Calculated properties

TlSe-type InGaSe2 (ε_biax = +3.6% in the (001) plane, all other strains zero) was studied in HSEsol+SOC, where its theoretical direct band gap equals 0.324 eV, its energy relative to the unstrained structure equals 12.66 meV/atom and its average in-plane stress (tensile positive) equals 2.071 GPa.